## wurtzite-structure GaN with 8.33% of its cation sites occupied by Lu, (0001) film, 0% biaxial strain, one Ga44Lu4N48 SQS, single-domain
r2SCAN+rVV10 results
remark: this method missed its lab check
d33,eff of a clamped film along the film normal: 3.03 pm/V

## gas-phase ion-pair formation e⁻ + Ni(CO)3(SMe2) → Ni(CO)2(SMe2)⁻ + CO⁺ + e⁻
PBE0-D3(BJ)//ωB97X-D3(BJ) results
remark: not checked against measurements; the double hybrid and the other functionals disagree
E_th (thermochemical, 0 K): 14.79 eV